When AuTeI in P21/c (+3% biaxial strain in the (010) plane) is calculated with PBE+D3(BJ), the longest Te bond length in the first coordination shell is 2.709 angstrom and the perpendicular strain ε_⊥ along the (010) normal is -3.260 %.
When In3AlPSb3 in R3m, rhombohedral is calculated with LDA (remark: doubtful: the gap is so narrow that the bands may be inverted), the electron effective mass m* is 0.15 m0.
When a sheet of GeBi2Te4 (+6% biaxial strain in its plane) is calculated with revPBE (remark: doubtful), the work function Φ is 4.84 eV.
When W2GaCuO8 in P2, monoclinic is calculated with PBEsol, the bulk modulus B is 174 GPa.
When MoWTa2Se8 in Pmm2, orthorhombic is calculated with LDA, the formation energy per atom is -0.72 eV per atom.
We ran PBE+D3(BJ) on NaHP2O6 in R32, rhombohedral and found that its electron effective mass m* is 0.29 m0.
We ran PBE+D3(BJ) on LuOI in P4/nmm (+1% biaxial strain in the (001) plane) and found that its E_strain is 2.061 meV/atom and its mean in-plane normal stress in the tension-positive convention is 1.558 GPa.
When L12 Pd3Sn in Pm-3m (+1% uniaxial strain along [111], other dimensions held) is calculated with rev-vdW-DF2, the softest optical mode frequency at q = 0 (negative if unstable) is 102.0 cm^-1.
We ran PBE on Co2Fe2ZrY in Imm2, orthorhombic and found that its density is 7.597 g/cm3, its mean nearest-neighbour (NN) spacing is 2.613 angstrom, its a-axis lattice constant is 4.931 angstrom, its b is 5.176 angstrom, its cell length c is 7.017 angstrom and its average nearest-neighbor distance at the 16-coordinate Zr site is 2.978 angstrom.
When ZnCd2MgSe4 in Cm, monoclinic is calculated with TPSS (remark: doubtful: it includes the strain energy of another functional's geometry), the formation energy per atom is -0.79 eV per atom.
We ran PBE+D3(BJ) on ordered In0.5Ga0.5Se in P-6m2, hexagonal and found that its softest optical mode frequency at q = 0 (negative if unstable) is 11.50 cm^-1.
When Ni5Ir3 in Cmm2, orthorhombic is calculated with PBEsol (remark: doubtful), the density is 15.17 g/cm3.